DFT results

At the MACE-MPA-0 (machine-learned potential) level, hexagonal Al3Th (P63/mmc) shows a bulk modulus of 98 GPa.